Calculated properties

Crystal  Case  Theory  Remark  Harmonic wavenumber (intensity-weighted mean) [cm-1]
α-cristobalite SiO$_2$(101) with a trimethylsiloxy grafting density of 2.4 nm⁻² and 2.4 OH groups per nm²  band of the rock of CH3 bonded to Si (mixed with the motion of the slab's own bonds; 4 modes per cell) at the reacting site before the step O-H* + SiMe3(NMe2) → O-SiMe3* + HNMe2, in-plane cell area of 1.6 nm²  rev-vdW-DF2  such values missed their lab check in r2SCAN+rVV10; one of several forms of this termination; less sure, as it couples to atoms that were held  775